antifluorite rubidium oxide (Fm-3m) / B3LYP / theoretical band gap Eg: 2.8 eV
B11 TiAu / HSE06, corrected for spin-orbit coupling / formation energy from the elements: -0.5 eV atom⁻¹